Simulation summary

HSE06 predicts that the Ge–O complex (Ge_Si–O_C) in 4H-SiC (space group P6_3mc) (4H polytype, charge +1, spin 1/2, on the hexagonal site of C and the quasi-cubic site of Si, about Cs symmetry, nucleus: C with 3 Si at 1.86 to 1.87 Å and 1 Ge at 1.93 Å, 1.93 Å from the atom with the most spin) has a principal ¹³C hyperfine value (smallest in size) of 6.43 MHz, a principal ¹³C hyperfine value (middle in size) of 6.44 MHz, a principal ¹³C hyperfine value (largest in size) of 22.4 MHz and a core-polarization part of the isotropic ¹³C hyperfine coupling of -4.58 MHz.